Simulation summary

| crystal | space group | method | remark | E_mix (ref. La₂S₃ and Al₂S₃, both R3̄c) [meV per atom] |
|---|---|---|---|---|
| LaAl₃S₆ | #146 | PET-MAD-S 1.6 (machine-learned potential) | doubtful: the cell and its end members may not have kept one structure | 78.85 |